Calculated properties

compound  space group  case  theory  remark  extinction coefficient at 193 nm
ZnBe₄Te₅  #119  -  PBEsol  -  2.769
β-beryllium oxide  -  +2% isotropic strain within the (100) plane  HSE06+BSE  -  0.000
CrSO4  C2/c  -  PBEsol  -  0.440
Hg₂Zn₂Se₃S  #6  -  PBEsol  -  1.744
B₄NPAs₂  #115  -  PBEsol  -  3.224
Bi₂Ca₂KCs  #99  -  PBEsol  -  1.039
CdPb₄S₅  #139  -  PBEsol  -  1.659
Al₅CuPt₄  #123  -  PBEsol  -  1.847
CuCoRhF6  P312  -  r2SCAN  doubtful: two programs disagree under PBEsol  0.393
Al₂SrP₂  #194  -  PBEsol  -  2.239
SrKAs  #129  -  PBEsol  -  0.910
Pb₂Cs₄Cl₄IBr₃  #38  -  DD-RSH-CAM  doubtful  0.928
CdTiO3  Pnma  -  r2SCAN  doubtful: two programs disagree under PBEsol  1.161
SnV₃O₈  #3  -  PBEsol  doubtful: two programs disagree under PBEsol  1.416
cubic perovskite potassium niobate  -  uniaxial [001] strain of +1%  r2SCAN  doubtful: two programs disagree under PBEsol  0.417
Ta₈SeS₃  #107  P = 12 GPa  r²SCAN+D3(BJ)  -  2.487